compound; space group; functional; result
cubic Al2Pu; Fd-3m; r²SCAN; "μ_0M 1.12 T; spin polarization ratio at the Fermi level 55 %"
ZrNb3Fe8; R3m; r²SCAN; atomic volume 14.0 Å³ per atom
orthorhombic CaSn5; Cmmm; r²SCAN; "CIELAB lightness 89; a* 1; CIELAB b* 2; C* value in CIELAB color space 2"
Ba3Au3Ga2; Cmcm; r²SCAN; "⟨V_Bader⟩(Ba) 29.4 Å3; ⟨V_Bader⟩(Au) 33.8 Å3; ⟨V_Bader⟩(Ga) 21.1 Å3"
Zr2NiRuBi2; I-42d; r²SCAN; "theoretical minimum vertical gap between the valence and conduction bands 0.80 eV; theoretical SOC-corrected band gap 0.53 eV"
tetragonal HLaO; P4/nmm; r²SCAN; "⟨V_Bader⟩(La) 19.8 Å3; ⟨V_Bader⟩(O) 16.0 Å3; ⟨V_Bader⟩(H) 10.7 Å3"
GaAlSb2; P-4m2; r2SCAN+rVV10; formation energy per atom -0.22 eV per atom
triclinic GaS3Sr; P-1; r2SCAN shifted to the HSE06 gap; "RI (long-wavelength limit) 2.24; ε_inf 5.03; real refractive index (589 nm) 2.34; birefringence Δn at long wavelengths 0.207; birefringence at 589 nm 0.244; Abbe number V_d 18"
monoclinic C4H16I4N2O2Pb; P21/c; r2SCAN+rVV10; "electron effective mass along [010] 0.25 m₀; electron effective mass along c 0.26 m₀; electron effective mass perpendicular to the bc plane 23 m₀"
rhombohedral Mn3Se8V3; R-3m; HSE06; theoretical VBM–CBM gap 0.00 eV
orthorhombic NiSc3Si3; Pnma; r²SCAN; "μ_0M 0.027 T; spin polarization ratio at the Fermi level 1 %"
C6H13NO4; P2/c; r2SCAN+rVV10; "Bader partial charge averaged over C sites 0.73 e; Bader partial charge averaged over H sites 0.13 e; Bader partial charge averaged over O sites -1.26 e; Bader partial charge averaged over N sites -1.06 e"
trigonal As3Ba6Br2Cl; P-3m1; r2SCAN+rVV10; "hole effective mass in the ab plane 2.4 m₀; effective hole mass along the crystallographic c axis 12 m₀"
tetragonal Cs2F4Tl; I4/mmm; r²SCAN; formation energy per atom -2.50 eV per atom
trigonal AsGaSSi; P3m1; r2SCAN+rVV10; "occupation n_4p per As atom 3.5; occupied As 4p band center relative to the valence band maximum -3.24 eV; occupation n_3p per S atom 4.5; occupied S 3p band center relative to the valence band maximum -4.04 eV"
tetragonal B2Co2Pr; I4/mmm; r²SCAN; "reflectivity (450 nm) 41 %; reflectivity (550 nm) 50 %; reflectivity (633 nm) 53 %; reflectivity (650 nm) 53 %"